DFT results

Crystal; Case; Functional; Remark; Result
reaction cyclo[C(CH2CH3)(O)CHCHCHCHCH]* → PhEt* + O* on Mo(321); PhEt: ethylbenzene; r2SCAN+rVV10//rev-vdW-DF2; not checked against measurements; reaction energy (each species adsorbed separately) -1.63 eV
amorphous SiO2 with 4.1 OH per nm²; "reaction O-H* + (O)2BCl* → (O)3B* + HCl (later ligand exchange; following O-H* + BCl3 → O-BCl2* + HCl and then O-H* + O-BCl2* → (O)2BCl* + HCl; the grafted B is bonded to two O of the surface), 1.45 nm² cell"; HSE06-D3(BJ)//r2SCAN+rVV10; "not checked against measurements; may be largely strain; one patch of a glass that a learned potential made"; "reaction energy (to the separated products) 1.54 eV; reaction energy (to the adsorbed products, before desorption) 1.27 eV; desorption energy of the gaseous product 0.26 eV"
*WO(OH) + *H → *WO + *H2O on W(110); -; optB88-vdW//rev-vdW-DF2; this method puts whole depositions too far uphill; reaction energy (each species adsorbed separately) 2.09 eV
CCCCC* dissociation into CCCC* and C* on Ir(211); -; RPBE//rev-vdW-DF2; not checked against measurements; reaction energy (each species adsorbed separately) -0.09 eV
MoSi2(110) surface step SiClOH(a) → SiOH(a) + Cl(a) (tetragonal phase, Mo/Si-terminated); -; rev-vdW-DF2; not checked against measurements; reaction energy (each species adsorbed separately) -0.23 eV
reaction RuO(tmm)* → RuO* + tmm* on Ru(10-11); tmm: trimethylenemethane; rev-vdW-DF2; this method puts whole depositions too far uphill; reaction energy (each species adsorbed separately) 0.08 eV
hydroxylated monoclinic ZrO2(-111), with 4.5 bridging OH per nm²; reaction O-H* + WF6 → O-WF5* + HF (first ligand exchange), simulation box cross-sectional area: 1.33 nm2; RPBE//r2SCAN+rVV10; "not checked against measurements; other bonds change too"; "reaction energy (from the separated reactants to the separated products) -0.86 eV; reaction energy (from the separated reactants to the adsorbed products, before desorption) -1.09 eV; desorption energy of the gaseous product 0.23 eV"
the reaction HBr* → Br* + H* on Si-terminated NbSi2(10-12); -; r2SCAN+rVV10//rev-vdW-DF2; not checked against measurements; reaction energy (each species adsorbed separately) -1.94 eV